HISS predicts that ordered Ba1.5Sr0.5SnS4 [C2] has a calculated bandgap of 4.18 eV.

DD-r²SCANH predicts that SiPtO4 [I41md] has a calculated Eg^dir of 3.509 eV.

DFT-r2SCAN predicts that 8H-SiC [P63mc] (under biaxial strain of +1% in the (0001) plane) has a calculated bandgap of 2.10 eV. Experimentally, unstrained SiC (8H, P63mc) has a band gap of 2.86 eV (indirect, exciton gap).

DFT-PBEsol predicts that InCuBa2 [Fm-3m] has a heat of formation of -0.09 eV atom⁻¹.

HISS predicts that YLiSTe [P3m1] has a calculated Eg^dir of 3.773 eV, a hole effective mass (harmonic mean over directions) of 0.390 m0, a modulus of rigidity (Hill average) of 18.77 GPa, a modulus of elasticity (Hill average) of 49.09 GPa, an elastic stiffness c11 of 88.25 GPa and an elastic stiffness c12 of 28.35 GPa.

DFT-PBEsol gives Al3P2As [Imm2] (remark: without LO-TO splitting) a maximum zone-center phonon frequency (no LO-TO splitting) of 432 1/cm.

HSE12s predicts that ordered Zr2Sn0.25Ge0.75 [I4mm] has a cell volume per atom of 20.8 Å³/atom.

DFT-HSE06 gives Li2CaI4 [Cmmm] a calculated bandgap of 4.92 eV.

Hartree-Fock gives Al5Ga2As2Sb5 [R3m] (remark: without LO-TO splitting) a maximum zone-center phonon frequency (no LO-TO splitting) of 384 1/cm.

DFT-PBEsol predicts that PbSrSe2 [P4/mmm] (remark: doubtful) has an ε∞ (isotropic average) of 12.98 and a static refractive index n(0) averaged over directions of 3.603.

v2-sregTM predicts that Cu2Ir [P-62m] has a calculated bandgap of 0.00 eV.

MS-PBEl gives Al4GaN5 [Immm] a cell volume per atom of 8.6 Å³/atom.

HISS predicts that VZnAgO4 [I-4] (+1.6% equibiaxial strain in (100), other strain components zero) has a calculated bandgap of 4.83 eV.

r²SCAN+D3(BJ)-ATM gives Bi2Si2O7 [C2/m] (at 6 GPa) (remark: without LO-TO splitting) a maximum zone-center phonon frequency (no LO-TO splitting) of 1032 1/cm.

DFT-PBEsol gives Ca4SbCl5 [Immm] (remark: without LO-TO splitting) a maximum zone-center phonon frequency (no LO-TO splitting) of 248 1/cm.

rev-vdW-DF2 gives Au3Ni [P4/mmm] (-4.5% equibiaxial strain in (001), other strain components zero) an electronic DOS in a window of about ±0.2 eV centered on the Fermi energy of 0.491 states/eV per atom and a mean Fermi speed of 6.070 10⁵ m/s.